Calculations on CsLiGa2S4 (space group I-4) with DFT (PBEsol) (remark: without LO-TO splitting) yield a highest optical phonon frequency at Γ of 354 cm^-1.